S4 Ta1 Y1 (space group C2/c, #15) by SevenNet-l3i5 (machine-learned potential) -> volume 22.0 Å³/atom
spinel Sn3N4 (space group Fd-3m), at 3 GPa by DFT (PBEsol) -> volume 12.9 Å³/atom